Computed values

1. bare (111)-oriented Cu, band of the skeletal bend at C bonded to Mo and O (mixed with the skeletal bend at Mo bonded to five C and four Cu; the 3rd highest in wavenumber of 3 such; 3 modes per cell) at the reacting site after the step Mo(CO)6 → Mo(CO)5* + CO*, 0.9 nm² cell: DFT (PBEsol) (remark: not checked against measurements; the product may have lower forms) infrared intensity (per cell, field normal to the surface) 0.0 km/mol
2. β-Si3N4(0001) with 6.0 NH2 and 6.0 NH per nm², band of the antisymmetric Si-C stretch of CH3 bonded to Si (mixed with the rock of CH3 bonded to Si; the lower in wavenumber of 2 such; one mode per cell) at the reacting site after the step N-H* + SiMe3(NMe2) → N-SiMe2(NMe2)* + CH4, 1.5 nm² cell: DFT (PBEsol) (remark: not checked against measurements; the product may have lower forms) infrared intensity (per cell, field normal to the surface) 0.0 km/mol
3. amorphous HfO2 with 6.7 OH per nm², band of the bend of OH bonded to Hf (mixed with the bend of OH bonded to two Hf; Hf-O stretch of OH bonded to two Hf; the lower in wavenumber of 2 such; one mode per cell), 1.2 nm² cell: DFT (PBEsol) (remark: not checked against measurements; one small patch, and a learned potential made the glass; rough, from few k-points) infrared intensity (per cell, summed over both in-plane directions) 84 km/mol
4. Si(100)-(2×1), with one H on each dimer atom, band of the bend of CH bonded to two C (mixed with the C-O stretch of O bonded to C and Ir; the higher in wavenumber of 2 such; 2 modes per cell) at the reacting site after the step Si-H* + Ir(acac)3 → Si-Ir(acac)2* + Hacac, 1.2 nm² cell: rev-vdW-DF2 (remark: not checked against measurements; the product may have lower forms) infrared intensity (per cell, field normal to the surface) 0.2 km/mol
5. bare (111)-oriented Ir, band of the bend of CH bonded to two C and Ru (the 5th highest in wavenumber of 5 such; 3 modes per cell) at the reacting site after the step Ru(EtCp)2 → C14H17Ru* + H* (Ru(EtCp)2 dissociates at a C-H bond of an ethyl's CH3), 1.0 nm² cell: r2SCAN+rVV10 (remark: not checked against measurements; the product may have lower forms) infrared intensity (per cell, field normal to the surface) 12 km/mol
6. bare (110)-oriented Ta, band of the bend of CH bonded to two C and Ru (the 5th highest in wavenumber of 6 such; 2 modes per cell) at the reacting site after the step RuCp2 → Ru(C5H5)* + C5H5*, 1.2 nm² cell: DFT (PBEsol) (remark: not checked against measurements; the product may have lower forms) infrared intensity (per cell, field normal to the surface) 0.5 km/mol
7. SiO<sub>2</sub>(101) (α-cristobalite, 4.9 single silanols/nm²), band of the bend of OH bonded to Si (mixed with the Si-O stretch of OH bonded to Si; motion of the slab's own bonds; one mode per cell) at the reacting site before the step O-H* + SiH2I2 → O-SiH2I* + HI, 1.6 nm² cell: r2SCAN+rVV10 (remark: not checked against measurements) infrared intensity (per cell, field normal to the surface) 2.2 km/mol
8. bare (0001)-oriented Ru, band of the antisymmetric N-C stretch of CH3 bonded to N (mixed with the rock of CH3 bonded to N; the higher in wavenumber of 2 such; 4 modes per cell) at the reacting site after the step Ta(NMe2)5 → Ta(NMe2)4* + NMe2*, 1.0 nm² cell: DFT (PBEsol) (remark: not checked against measurements; another conformer than in r2SCAN+rVV10; the product may have lower forms) infrared intensity (per cell, field normal to the surface) 0.9 km/mol
9. bare Rh(111), band of the antisymmetric deformation of CH3 bonded to Al and Rh (mixed with the antisymmetric deformation of CH3 bonded to Al; the higher in wavenumber of 2 such; one mode per cell) at the reacting site before the step Cl* + AlMe2* → AlMe2Cl (earlier: AlMe2Cl monomer dissociates at its bond to Cl), 1.0 nm² cell: rev-vdW-DF2 (remark: not checked against measurements) infrared intensity (per cell, field normal to the surface) 0.0 km/mol
10. OH-terminated amorphous InGaZnO<sub>4</sub> (6.9 OH nm⁻²), band of the bend of OH bonded to Ga and In (the higher in wavenumber of 2 such; one mode per cell) at the reacting site after the step O-Si(SiCl3)Cl2* + H2O → O-Si(SiCl3)Cl(OH)* + HCl (earlier: Si2Cl6 binds at O-H and loses Cl as HCl; SiCl3 = trichlorosilyl), 1.2 nm² cell: rev-vdW-DF2 (remark: not checked against measurements; one small patch, and a learned potential made the glass; the product may have lower forms) infrared intensity (per cell, field normal to the surface) 2.3 km/mol
11. bare Mo(110), band of the rock of CH3 bonded to C (mixed with the symmetric N-C stretch of CH bonded to two C and N; the 5th highest in wavenumber of 8 such; one mode per cell) at the reacting site after the step SiH3(NiPr2) → SiH3* + NiPr2*, 1.1 nm² cell: rev-vdW-DF2 (remark: not checked against measurements; the product may have lower forms) infrared intensity (per cell, field normal to the surface) 1.7 km/mol
12. hydroxylated α-Al<sub>2</sub>O<sub>3</sub>(0001) (15.3 bridging OH/nm²), band of the symmetric Si-C stretch of CH3 bonded to Si (one mode per cell) at the reacting site after the step O-H* + SiMe3Cl → O-SiMe3* + HCl, 1.4 nm² cell: DFT (PBEsol) (remark: not checked against measurements; the product may have lower forms; less sure, as it couples to atoms that were held; rough, from few k-points) infrared intensity (per cell, summed over both in-plane directions) 36 km/mol
13. bare (111)-oriented Al, band of the antisymmetric Al-F stretch of F bonded to two Al (one mode per cell) at the reacting site after the step MoF6 → MoF5* + F*, 1.1 nm² cell: rev-vdW-DF2 (remark: not checked against measurements; the product may have lower forms) infrared intensity (per cell, field normal to the surface) 2.1 km/mol
14. bare (110)-oriented W, band of the antisymmetric N-C stretch of CH3 bonded to N (mixed with the rock of CH3 bonded to N; the lower in wavenumber of 2 such; one mode per cell) at the reacting site after the step SiMe3(NMe2) → SiMe3* + NMe2*, 1.1 nm² cell: DFT (PBEsol) (remark: not checked against measurements; the product may have lower forms) infrared intensity (per cell, field normal to the surface) 0.0 km/mol
15. SH/H-terminated Ge(100)-(2×1) (one of each per dimer, all SH on the same side of the dimer row), band of the Ge-S stretch of SH bonded to Ge and Hf (one mode per cell) at the reacting site after the step S-H* + HfCl4 → S-HfCl3* + HCl, 1.3 nm² cell: DFT (PBEsol) (remark: not checked against measurements; the product may have lower forms; rough, from few k-points) infrared intensity (per cell, summed over both in-plane directions) 35 km/mol
16. Si<sub>0.5</sub>Ge<sub>0.5</sub>(100), dimers OH-terminated on Si and H-terminated on Ge, alternating sides along the row, band of the bend of OH bonded to Si (mixed with the Si-O stretch of OH bonded to Si; motion of the slab's own bonds; one mode per cell), 1.2 nm² cell: DFT (PBEsol) (remark: not checked against measurements; one random arrangement of the alloy) infrared intensity (per cell, field normal to the surface) 1.7 km/mol
17. (10-10) face of AlN whose topmost Al atoms each carry one NH<sub>2</sub> and whose topmost N atoms each carry one H, band of the N-H stretch of hydrogen-bonded NH2 bonded to Al (one mode per cell) at the reacting site before the step N-H* + N-Hf(NH2)3* → (N)2Hf(NH2)2* + NH3 (earlier: HfCl4 binds at N-H and loses Cl as HCl, then NH3 replaces the grafted group's Cl with NH2, releasing HCl (three times)), 0.9 nm² cell: rev-vdW-DF2 (remark: not checked against measurements) infrared intensity (per cell, field normal to the surface) 0.7 km/mol
18. clean Si0.25Ge0.75(001)-2×1, band of the wag of SiH2 bonded to C and Si (mixed with the rock of CH3 bonded to Si; Si-C stretch of CH3 bonded to Si; one mode per cell) at the reacting site after the step SiH3CH3(g) → SiH2CH3* + H* (at the two atoms of one dimer (bare Si and bare Si)), 2.5 nm² cell: DFT (PBEsol) (remark: not checked against measurements; the product may have lower forms) infrared intensity (per cell, field normal to the surface) 9.4 km/mol
19. OH/H<sub>2</sub>O-terminated GaN(0001) (3:1 ratio, all surface Ga atoms capped), band of the O-H stretch of OH bonded to Ga (2 modes per cell), 1.0 nm² cell: DFT (PBEsol) (remark: not checked against measurements; the slab has an unscreened polarization field; another conformer than in r2SCAN+rVV10) infrared intensity (per cell, field normal to the surface) 13 km/mol
20. hydroxylated (0001) surface of hexagonal La<sub>2</sub>O<sub>3</sub> with 10.0 OH groups per square nanometer, band of the bend of OH bonded to three La (mixed with the bend of OH bonded to Hf and two La; the 3rd highest in wavenumber of 3 such; 6 modes per cell) at the reacting site after the step O-H* + HfCl4 → O-HfCl3* + HCl, 1.2 nm² cell: DFT (PBEsol) (remark: not checked against measurements; one of several forms of this termination; the product may have lower forms; less sure, as it couples to atoms that were held; rough, from few k-points) infrared intensity (per cell, summed over both in-plane directions) 860 km/mol